- cod adsorbed on Ru(0001), cod: 1,5-cyclooctadiene: rev-vdW-DF2 minimum adsorbate–surface C–Ru distance 2.21 Å, minimum adsorbate–surface H–Ru distance 1.84 Å, longest C–H bond in the adsorbed species 1.19 Å, maximum C-C bond length within the adsorbate 1.53 Å